Computed values

* SnGeBi4Te8, sheet: DFT-r2SCAN hole eff. mass (directional harmonic avg.) 0.425 m₀
* Ga3P2As in Imm2, -2.4% uniaxial strain along [001]: DFT-r2SCAN hole eff. mass (directional harmonic avg.) 0.192 m₀, strain energy 3.697 meV/atom, uniaxial stress σ (positive in tension) -2.248 GPa
* ordered Cd₀.₂₅Zn₀.₇₅S₀.₆₂₅Se₀.₃₇₅ in P3m1: DFT-PBE hole eff. mass (directional harmonic avg.) 0.397 m₀
* Ba₂ScNbO₆ in P4/mmm: rSCAN (remark: doubtful) hole eff. mass (directional harmonic avg.) 1.669 m₀
* ordered Mg₀.₅Zn₀.₅Se in P4̄m2, -0.5% biaxial strain in the (100) plane: DFT-PBE hole eff. mass (directional harmonic avg.) 0.354 m₀, strain energy 0.477 meV/atom, mean in-plane stress (negative in compression) -0.469 GPa
* wurtzite AlN in P63mc, -2% uniaxial strain along [0001]: PBE+D2 hole eff. mass (directional harmonic avg.) 0.665 m₀, strain energy 4.483 meV/atom, uniaxial stress σ (positive in tension) -6.595 GPa
* Sr2ZnTeO6 in C2/m: DFT-PBEsol (remark: doubtful) hole eff. mass (directional harmonic avg.) 1.203 m₀
* ordered Sn₀.₂Si₀.₈C in R3m: DFT-PBE hole eff. mass (directional harmonic avg.) 0.615 m₀
* InYO3 in P3m1: WC (remark: doubtful) hole eff. mass (directional harmonic avg.) 0.958 m₀
* TiSiO₄ (titanium orthosilicate) in R3m: PBE+U hole eff. mass (directional harmonic avg.) 1.594 m₀, total-energy difference E − E(ordered F4̄3m) 14.63 meV/atom
* NaBiF₂Br₂ in P4mm: DFT-PBE (remark: doubtful) hole eff. mass (directional harmonic avg.) 2.651 m₀
* Ba4Hf2ZrTiO12 in I4mm, -1.5% uniaxial strain along [100]: DFT-PBE (remark: doubtful) hole eff. mass (directional harmonic avg.) 1.256 m₀
* YScGa₂N₄ in Cm: DFT-PBE (remark: doubtful) hole eff. mass (directional harmonic avg.) 0.580 m₀
* ZrO2 in Pca21, -1% biaxial strain in the (100) plane: DFT (LDA) hole eff. mass (directional harmonic avg.) 1.878 m₀
* Sn2HfGeSi2N8 in Pm, +0.8% biaxial strain in the (001) plane: DFT (LDA) (remark: doubtful) hole eff. mass (directional harmonic avg.) 1.376 m₀
* Ge₂NF in Aem2: GLLB-SC (remark: doubtful) hole eff. mass (directional harmonic avg.) 0.799 m₀